## monoclinic SrCa5S6 (C2/m), (010) surface, 18.1 Å thin film
rev-vdW-DF2 results
ionization energy: 4.70 eV